| Formula | Symmetry | Functional | Modulus of elasticity in shear [GPa] | Tensile modulus [GPa] | observed |
|---|---|---|---|---|---|
| cubic Lu₂Ge₂O₇ | - | r²SCAN+U | 131 | 329 | - |
| Fe₂Y₂Si₂C | C2/m, No. 12 | PBEsol | 87 | 217 | - |
| NiMn₃Nb₂ | P6₃/mmc, No. 194 | r2SCAN | 94 | 228 | - |
| beta-GeSe₂ | P2₁/c, No. 14 | r²SCAN+D4 | 9 | 22 | GeSe2 (amorphous): shear modulus 11 GPa, Young's modulus 27.5 GPa |